According to r²SCAN, an fcc Cu bicrystal with substitutional Sc at its Σ5 (310)[001] symmetric tilt boundary (GB coverage of one Sc atom per 0.20 nm², uniaxial strain along the GB normal at 0 K with no lateral strain, 40-site bicrystal supercell, shortest dimension 3.6 Å, 12 Å between GBs, zero strain at the solute-free bicrystal length, positive in tension) (remark: not fully relaxed) has a tensile stress at 23.25% strain of 12.8 GPa, a tensile stress at 24% strain of 13.0 GPa, a tensile stress at 27% strain of 12.8 GPa and a tensile stress at 30% strain of 12.2 GPa.
According to r²SCAN+rVV10, EtOH adsorbed on α-cristobalite SiO2(101) with 4.9 Cl per nm² (intact molecule, surface coverage 0.61 nm^-2) has an adsorbate charge state from Bader charge analysis (net charge, electron gain negative) of 0.00 e and an adsorption-induced vacuum level shift of -0.22 eV.
At the HSE06 ΔSCF on r²SCAN geometries level, an O atom (neighbours Ga at 1.80 Å (which has 4 O), Zn at 1.96 Å (3 O), Ga at 2.07 Å (6 O); 2.69 Å from the defect) at an O vacancy holding two H (charge 0; as two H on metals; the missing O was bonded to 2 Ga and 1 Zn; nearest metals Ga at 1.7 Å, Zn at 2.6 Å, Ga at 2.6 Å, Ga at 3.1 Å and Ga at 3.1 Å) in a-In–Ga–Zn–O with cation ratio In:Ga:Zn = 1:2:1 (remark: not checked against measurements; a learned potential made the glass; includes a lasting rearrangement of the glass) shows an O 1s core-level shift (CLS) from the mean O binding energy in the pristine film of -0.45 eV.
According to r²SCAN, an O atom (bonded to 3 Ga; 2.08 Å from the defect) at an O vacancy (charge +2; the missing O was bonded to 1 In and 2 Ga; nearest metals Ga at 1.9 Å, In at 2.2 Å, Ga at 2.3 Å, Ga at 3.2 Å and Ga at 3.3 Å) in amorphous In-Ga oxide (In:Ga = 1:5) (remark: not checked against measurements; a learned potential made the glass; without the cell's charged background, about 0.2 eV higher per unit of positive charge; with the core hole its sign may differ) has an O 1s binding energy shift without final-state effects, relative to the O average in the defect-free film of 0.98 eV and an initial-state contribution to the O 1s binding energy shift, referenced to the same atom with no defect present of 0.54 eV.
According to r²SCAN on HSE06 geometries, a defect pair of an aluminum-on-silicon substitution and a boron-on-silicon substitution (AlSi–BSi) in zinc blende carborundum (3C polytype, charge -1, spin 1/2, about Cs symmetry, nucleus: Al with 4 C at 1.96 to 2.12 Å, part of the defect, 2.12 Å from the atom with the most spin) (remark: the isotropic part lacks core polarization) has a ²⁷Al Fermi contact coupling A_iso of -8.41 MHz and a b(²⁷Al) = (A∥ − A_iso)/2 of 12.7 MHz.
According to rev-vdW-DF2, HCOOH on Ru(0001) with 1.3 DMBD nm⁻² preadsorbed (1.59 nm² cell, dmbd: 2,3-dimethylbutadiene) (remark: this method missed its lab check on clean surfaces) has an adsorption energy E_ads (negative = bound) of -0.82 eV.
According to HISS, an As dangling bond (backed by one As, one Ga and one In) with added S near the interface of Al2O3 on As-terminated In0.5Ga0.5As(001) (0.9 Å into the In0.5Ga0.5As from interface 1, the upper As-terminated (001) face of In0.5Ga0.5As against Al2O3) (remark: one site in one model; the carrier is trapped on other atoms nearby; the site was built around H, so may be tight; a lower structure may be missing; the passivant also bonds to other atoms; not checked against measurements) has an energy gain upon attaching an isolated sulfur atom with the electron chemical potential at the VBM of In0.5Ga0.5As of 3.46 eV.
At the PBEsol level, rock salt GaN with Sr on 4.17% of the cation sites and Hf on 4.17% of the cation sites (stress-free, one quasi-random Ga44Sr2Hf2N48 cell) (remark: the same calculation in HSE06 missed its lab check) shows a theoretical bandgap (counting any defect levels) of 0.50 eV.
According to HSE06 ΔSCF on r²SCAN+rVV10 geometries, a surface Hf atom (bonded to 6 O, and to F of the adsorbate; 3.3 Å below the adsorbate-free surface's top heavy atom) beside intact adsorbed CH3F on HfO2 (amorphous, 6.7 surface OH per nm²) (coverage = 0.84/nm2) (remark: its lab check passed, but had no case like this; one small patch, and a learned potential made the glass; its calibration, in a metal, may not carry over; less sure for a transition metal in a compound) has a Hf 4f7/2 BE (vs. E_vac of the adsorbate-free surface, one-point calibration to experiment) of 20.84 eV.
According to rev-vdW-DF2//r²SCAN+rVV10, the reaction NH3(g) → NH2* + H* (dissociative adsorption; NH2 goes to the Ge atom and H to the Sn atom) at neighbouring atoms of two dimers in one row (bare Ge and bare Sn) on bare Ge(001)-2×1 surface (surface cell area 2.56 nm²) (remark: not checked against measurements) has a precursor-state adsorption energy before reaction (negative = bound) of -0.99 eV and a ΔE_rxn from the separated reactants to the product of -0.09 eV.
At the HSE06 on r²SCAN geometries level, an O atom (bonded to 2 In and 2 Zn; 2.54 Å from the defect) at an O vacancy holding one H (charge -1; as H on metal; the missing O was bonded to 1 In and 2 Zn; nearest metals Zn at 1.7 Å, In at 1.9 Å, Zn at 2.0 Å, Zn at 3.1 Å and Zn at 3.4 Å) in amorphous In-Zn-O with In:Zn = 1:1 (remark: such values missed their lab check; a learned potential made the glass; it may ionize in a larger cell; metals trap two of the electrons, and in HSE06 such forms are almost never as stable as charge +1) shows a NQCC C_Q for ¹⁷O of -1.07 MHz.
According to rev-vdW-DF2, the reaction Al(CH3CH(CH2)CH3)2(dmap)* → Al(CH3CH(CH2)CH3)(dmap)* + CH3CH(CH2)CH3* on Al/Cu-terminated θ-CuAl2(101) (dmap: 1-dimethylamino-2-propoxide) has a TS Al···C distance (bond cleavage) of 2.35 Å, a rigid-slab imaginary frequency at the first-order saddle point, given as a positive number of 382 cm-1, a Bader charge on the adsorbate in the transition state (net) of -0.42 e and a zero-point energy correction to the forward activation energy of -0.04 eV.
According to RPBE//rev-vdW-DF2, the reaction CH3CH(CH3)OH* → CH3CH(CH3)O* + H* on Rh(111) precovered with 3.0 CH2CHCH2 per nm² (1.01 nm² cell) (remark: the reactant is unbound in this method, so this means little) has an ETS − EIS, with the adsorbed reactant as initial state of 1.18 eV.
At the r²SCAN+rVV10 level, the reaction Ge-S + HCl → Ge-Cl + H-S of one molecule with one Ge-S bond in GeS2 in non-crystalline form (one 2.35 Å bond in a 83° Ge–S–Ge bridge, selected for low TS energy, attacked Ge center bearing 2 S, leaving S shared by 2 Ge, evaluated prior to the molecule's arrival) (remark: a learned potential made the glass) shows a Bader atomic charge Q of the attacked germanium centre of 0.88 e and a Bader charge of the leaving sulfur of -0.76 e.
At the PBEsol level, a defect pair of a molybdenum vacancy and the hydrogen interstitial (V_Mo–H_i) in molybdenite (moly disulfide) [P63/mmc, hexagonal] (2H polytype, at the measured lattice, charge -3, Cs symmetry, local vibrational mode: the highest of 3, mainly a stretch of S-H) (remark: the structure may be metastable in r2SCAN) shows a wave number within the harmonic approximation of 2390 cm-1.
At the HSE06 level, an antimony-on-zinc substitution (SbZn) in wurtzite zinc monoxide (net magnetization 0 μB (q = +3), 1 μB (q = +2), metastable geometry for q = +3) (remark: one charge is never the lowest (negative U); from an extrapolated curve; such barriers missed their lab check, and real ones can be far lower) shows a classical barrier to electron trapping by the defect in charge state +3, from configuration-coordinate curves of 0.12 eV, a non-radiative electron-capture barrier by Marcus theory, starting from charge state +3 of 0.06 eV and an Eb (Marcus), hole capture, q = +2 of 0.03 eV.
According to optB88-vdW//rev-vdW-DF2, the reaction HF* → F* + H* on Si-terminated MnP-type RhSi(011) (axes b < a < c) precovered with 10.1 F per nm² (1.58 nm² surface supercell) (remark: the same calculation in rev-vdW-DF2 missed its lab check on clean surfaces' barriers; the layer has a lower arrangement that the search missed; the surface itself rearranges; counts from the reactant's rearranged layer; the top may be too high, as its layer is in a higher form than the reactant's; may include a further rebuilding of the surface) has an ETS(covered) − ETS(clean), both relative to the gas phase of 0.24 eV.
At the LC-ωPBE-D3(BJ)/SMD//B3LYP-D4 level, the splitting of the Si–Si bond of the Si model cluster SiH3-SiH3 on reaction with the OH⁻ anion under aqueous conditions (with 6 extra explicit water molecules and 1 M etchant, via an associative route) (remark: this method missed its lab check) shows a ΔG of the reactant complex vs. separated reactants (25 °C) of 24.3 kJ mol⁻¹, a G_rel of the Si–O bond-forming, H-transfer transition state TS1 (25 °C, zero at separated reactants) of 49.7 kJ mol⁻¹, a relative free energy ΔG of the adduct IM1 at 25 °C (separated reactants taken as zero) of 44.7 kJ mol⁻¹, a relative Gibbs energy of TS2 (Si-Si cleavage, 25 °C, separated reactants = 0) of 58.7 kJ mol⁻¹, a ΔG(separated reactants → Int2) at 25 °C, with the bond cleaved and a new substituent on the central atom of 46.8 kJ mol⁻¹ and a free energy of the H-transfer transition state TS3 relative to the isolated reactants at 25 °C of 44.0 kJ mol⁻¹.
According to optB88-vdW//rev-vdW-DF2, Mo((CH3)3CN)2(N(CH3)2)2 adsorbed on Si-terminated tetragonal MoSi2(112) precovered with 4.8 Cl per nm² (1.65 nm² surface supercell) (remark: the same calculation in rev-vdW-DF2 missed its lab check on clean surfaces; the surface itself rearranges; the layer rearranges into a higher form than its reference, and a lower one may exist) has an adsorption energy E_ads (negative = bound) of -1.87 eV.
At the r²SCAN+rVV10 on rescaled r²SCAN geometries level, interstitial C in Zr [P63/mmc] (under 1 bar each of CH4 and H2, if no compound forms) (remark: the same calculation in r2SCAN missed its lab check on heats of solution; beyond the dilute limit, so only a formal value) shows a log10 of the equilibrium concentration of dissolved C in atoms per host atom at 100 °C of 20.8, a log10 of the equilibrium concentration of dissolved C in atoms per host atom at 400 °C of 13.9 and a log10 of the equilibrium concentration of dissolved C in atoms per host atom at 800 °C of 10.9.
According to RPBE-D3(0) on r²SCAN+rVV10 geometries, one H2O molecule on free-standing graphene with a 16-atom hole (four rings, fused as in pyrene) whose 10 rim atoms each carry one F (in its physisorption well) (remark: the spin state depends on the k-mesh) has a magnetic moment from the integrated net spin density of 0.01 Bohr magnetons.
According to RPBE ΔSCF on r²SCAN+rVV10 geometries, an O atom (bonded to Ru, and to Al of the surface; one of 3 alike) of intact adsorbed RuO4 on bare Al(111) (coverage 0.91 per nm²) (remark: its lab check passed, but had no case like this; at best metastable, as a reacted form is lower) has a binding energy of the O 1s photoemission line (zero at the Fermi level, calibrated using one measured line) of 529.49 eV.
According to rev-vdW-DF2, the band of the Ge-H stretch of GeH bonded to three Ge (2 modes per cell) beside the reacting site before the step H2S(g) → SH* + H* (at two bonded surface atoms (bare Ge and bare Ge)) on Ge(110) slab with H atoms on the remaining surface sites (1.4 nm² supercell) has an intensity-weighted band center in the harmonic approximation of 1937 cm-1.
According to r²SCAN, an In atom (neighbours O at 2.11, 2.15, 2.17, 2.28 and 2.31 Å; H at 1.77 Å; nearest metal Ga at 3.04 Å; 1.77 Å from the defect) at interstitial H (charge -1; as H on metal; nearest metals In at 1.8 Å, In at 2.1 Å, Ga at 2.7 Å, In at 3.2 Å and Ga at 3.4 Å) in amorphous In-Ga oxide (In:Ga = 1:1) (remark: such values missed their lab check, which had only other elements; a learned potential made the glass; usually not the lowest form at this charge; includes a lasting rearrangement of the glass; the sign means little, as η is near 1) has a quadrupole coupling constant C_Q of ¹¹⁵In of 260 MHz and an EFG asymmetry parameter η of 0.93.
According to r²SCAN with a full core hole, the O atom (of those within 4 Å) whose 1s level changes most at an O vacancy (charge 0) in amorphous Ga-Zn-O with Ga:Zn = 1:2 (remark: such values missed their lab check; a learned potential made the glass; some sites include a lasting rearrangement of the glass) has an O K-edge XAS center-of-mass shift vs. the same atom with no defect (avg. of the 5 sites with 1 O–Ga and 3 O–Zn bonds) of -0.02 eV and a centroid shift of the O K-edge X-ray absorption, same atom with versus without the defect, mean over 8 sites bonded to 4 Zn of -0.01 eV.
At the ωB97X-D3(BJ) level, the gas-phase insertion reaction of SiF2 with IrCl(CO)3 giving Ir(SiClF2)(CO)3 shows a bond length r(Ir–Cl) (reactant 1, reacting bond) of 2.33 Å, a BO_Mayer(Ir–Cl) of the reacting bond in reactant 1 of 0.75 and a net charge on the Ir atom in reactant 1 by Hirshfeld partitioning of 0.00 e.
At the r²SCAN on HSE06 geometries level, a defect pair of a fluorine-on-oxygen substitution and a fluorine-on-oxygen substitution (FO–FO) in alpha-quartz germanium(IV) oxide [P3121, trigonal] (charge -1, spin 1/2, about C1 symmetry, nucleus: O with 2 Ge at 1.72 to 1.82 Å, 1.82 Å from the atom with the most spin, the higher in isotropic coupling's size of 2 such) (remark: this charge is never the stable one) shows a ¹⁷O NQCC of -7.45 MHz and a ∫(ρ↑ − ρ↓) dV over the atom's Voronoi cell of 0.054 electrons.
According to r²SCAN on r²SCAN+rVV10 geometries, a surface O atom (bonded to 2 Ti, and to Hf of the adsorbate; 1.3 Å below the adsorbate-free surface's top heavy atom; one of 2 alike) beside intact adsorbed HfBr4 on hydroxylated anatase TiO2(001) slab with 4.7 terminally bound OH per nm² of surface (coverage = 0.78/nm2) (remark: the real surface's full reconstruction is left out) has a Q_Bader of O (ground state) of -1.19 e and a Bader charge of O with the core hole (hole charge included) of -0.77 e.
At the r²SCAN level, an O vacancy with added F near the interface of orthorhombic Hf0.5Zr0.5O2(100) on amorphous SiO2 (a-SiO2 side of interface 1, d = 1.9 Å) (remark: one site in one model; the defect moves or rebonds away from this site; a nearby site is lower; a lower state of another sort isn't counted; not checked against measurements) shows a binding energy (positive if bound) relative to a free F atom (Fermi level at the VBM of orthorhombic Hf0.5Zr0.5O2) of 4.13 eV.
According to LAK on r²SCAN geometries, an O atom (bonded to 1 In and 3 Ga; 2.66 Å from the defect) at an O vacancy holding two H (charge +2; as one H on metal and a hydroxyl; the missing O was bonded to 1 In and 2 Ga; nearest metals Ga at 2.0 Å, Ga at 2.1 Å, In at 2.4 Å, In at 3.0 Å and Ga at 3.7 Å) in amorphous In-Ga-O with In:Ga = 2:1 (remark: such values missed their lab check; a learned potential made the glass) has a NQCC C_Q for ¹⁷O of 2.08 MHz.
At the r²SCAN molecular dynamics level, the recoil ejection of O from the surface of fluorinated bixbyite Y2O3(111), with 9.3 F per nm² (momentum imparted along the outward normal to O lying 0.35 Å below the uppermost atom and held to the surface by 3 O-Y bonds, 1.94 nm² surface cell at 0 K) (remark: not checked against measurements) shows an est. post-escape outward K.E. of O (recoil energy 10.97 eV) of 0.46 eV and an est. post-escape outward K.E. of O (recoil energy 14.18 eV) of 3.79 eV.
At the HSE06 on r²SCAN geometries level, Si3Ge (P-4m2) with a substitutional V concentration of 7.5×10²⁰/cm³ (6.25% of Ge lattice sites) (ordered alloy, neutral dopants in a periodic supercell, undoped r2SCAN lattice parameters, without SOC) (remark: not checked against measurements; the conduction band edge is ill-defined) shows an energy shift of the lowest minority-spin split CBM level relative to the undoped host of -0.084 eV, a spectral weight (SW) of the lowest-energy minority-spin level arising from CBM splitting of 53 %, a shift of the second-lowest minority-spin CBM-derived level upon doping of 0.282 eV and a CBM spectral weight in the second lowest of its split levels (minority spin) of 35 %.